Computed values

Crystal	Space group	Method	Result
Y4GaC2S	#187	r²SCAN	unscreened Drude plasma energy 2.53 eV; minimum Drude plasma frequency over polarization directions 0.37 eV; lowest plasmon excitation energy 15.55 eV; percentage of solar radiation absorbed by an opaque slab 59 %; luminous transmittance of a 10 nm thick film 43 %; spectral extent of optical hyperbolicity 0.29 eV
Y2ScInC	#123	r²SCAN	main component Vzz of the EFG tensor at In -4.36 ×10²¹ V/m²; electric field gradient asymmetry η at the indium nucleus 0.00; absolute value of eQV_zz/h at the indium nucleus 81.4 MHz; maximum indium nuclear quadrupole resonance (NQR) frequency 13.6 MHz; main component Vzz of the EFG tensor at C -0.18 ×10²¹ V/m²; electric field gradient asymmetry η at the carbon nucleus 0.00